Calculated properties

Compound  Symmetry  Case  Theory  Remark  Substitution energy [eV]
trigonal Pt2In3  P-3m1  ruthenium-on-indium substitution (Ru_In) (6-fold site), 1 in every 18 substituted  DFT-PBEsol  -  2.63
monoclinic Ba2ZnO3  C2/c  iron-on-zinc substitution (Fe_Zn), 1 in every 4 substituted  r2SCAN+rVV10  -  0.74
hexagonal GST147  P-3m1  iridium-on-germanium substitution (Ir_Ge), 1 in every 4 substituted  DFT (LDA)  doubtful: it includes the strain energy of another functional's geometry  0.90
Cd2SnO4  Pbam  Si substituting for O (5-fold site), 1 in 16  r2SCAN+D3(BJ)  -  7.32
rhombohedral zinc orthogermanate  R-3  aluminum-on-zinc substitution (Al_Zn) (site 1 of 2), 1 in every 12 substituted  MACE-MPA-0 (machine-learned potential)  -  -3.25
Ag4HgGe2S7  Cc  Ca substituting for Ag (site 4 of 4), 1 in 8  PET-OMat-S (machine-learned potential)  -  -3.06
Cd2ZnSe3  P31m  As substituting for Se (next to 3 Cd and 1 Zn), 1 in 18  DFT-r2SCAN  -  2.22
hexagonal Mg2Ga  P-62m  cadmium-on-magnesium substitution (Cd_Mg) (next to 6 Ga and 6 Mg), 1 in every 24 substituted  WC  doubtful: it includes the strain energy of another functional's geometry  -0.07
La3Pd4Zn4  C2/m  Ge substituting for Zn, 1 in 12  r2SCAN+D3(BJ)-ATM  -  -0.49
β′-Mg9Si5  -  molybdenum-on-magnesium substitution (Mo_Mg) (11-fold site), 1 in every 18 substituted  LAK  doubtful: it includes the strain energy of another functional's geometry  1.51
indium(III) antimonide-IV  Cmcm  iridium-on-indium substitution (Ir_In) (site 1 of 2), 1 in every 12 substituted  MACE-MPA-0 (machine-learned potential)  -  0.62
cubic Sr2HfAlO6  Fm-3m  zirconium-on-strontium substitution (Zr_Sr), 1 in every 8 substituted  DFT-PBEsol  -  -3.48
monoclinic GeSi3C3Sn  Pm  arsenic-on-tin substitution (As_Sn), 1 in every 4 substituted  DFT-HSE06  doubtful: it includes the strain energy of another functional's geometry  0.94
δ-Pd2Al3  P-3m1  Sn substituting for Pd, 1 in 18  AM05  doubtful: it includes the strain energy of another functional's geometry  2.90
hexagonal CaInGe  P6_3/mmc  barium-on-calcium substitution (Ba_Ca) (next to 6 Ge), 1 in every 12 substituted  DFT-HSE06  doubtful: it includes the strain energy of another functional's geometry  -0.36
tetragonal TaRuPt2  P4/mmm  tungsten-on-tantalum substitution (W_Ta), 1 in every 8 substituted  r2SCAN+rVV10+SOC  -  1.99
MgFe6P4  P-6m2  As substituting for P (6-fold site), 1 in 12  DFT-PBEsol  -  1.22
sinoite (disilicon dinitride oxide)  -  selenium-on-oxygen substitution (Se_O), 1 in every 12 substituted  DFT-HSE06  -  4.84
Pd6CuBi  P4/mmm  Sb substituting for Bi, 1 in 4  r2SCAN+SOC  -  -0.80
A15 Mo3Pt  Pm-3n  Fe substituting for Pt, 1 in 8  DFT-r2SCAN  -  0.60
monoclinic La2Au7Al3  P2/m  lead-on-aluminum substitution (Pb_Al) (next to 2 Al and 6 Au), 1 in every 6 substituted  OFR2  doubtful: it includes the strain energy of another functional's geometry  0.92
CuAl2-type dichromium boride  -  gallium-on-boron substitution (Ga_B), 1 in every 8 substituted  DFT (LDA)  doubtful: it includes the strain energy of another functional's geometry  3.62
Ru3RhAl4  P4/mmm  Sn substituting for Al (next to 4 Rh and 4 Ru), 1 in 16  rVV10  -  1.63
stannite Cu2ZnSiTe4  I-42m  iron-on-silicon substitution (Fe_Si), 1 in every 4 substituted  DFT-r2SCAN  -  0.37